Simulation summary

TiNb2N3 (space group P-6m2), point defect C_N (next to 6 Nb), 1 out of 12
functional: DFT-r2SCAN
cell parameter a: 2.946 Å
c-axis lattice parameter: 8.414 Å
mean dopant–neighbour distance over the 6 closest atoms: 2.224 Å
relative change in volume per atom: 0.532 %

Mg2RuH6 (space group Fm-3m)
functional: DFT-HSE06
cell parameter a: 6.587 Å
mass per unit volume: 3.619 g/cc
mean nearest-neighbour (NN) spacing: 1.815 Å
shortest nearest-neighbor distance: 1.668 Å

ordered In0.125Ga0.875As (space group Pm)
functional: DFT-r2SCAN
cell parameter a: 7.016 Å
unit-cell parameter b: 4.045 Å
c-axis lattice parameter: 13.42 Å

cobalt monosilicide (CoSi) (space group P2_1/c)
functional: DFT-r2SCAN
cell parameter a: 4.317 Å
unit-cell parameter b: 4.336 Å
c-axis lattice parameter: 5.139 Å
mass per unit volume: 6.851 g/cc
mean nearest-neighbour (NN) spacing: 2.281 Å
angle β between the conventional lattice vectors a and c: 118.7 °
lab value: CoSi (FeSi type, P213): density = 6.571 g/cm³ (X-ray)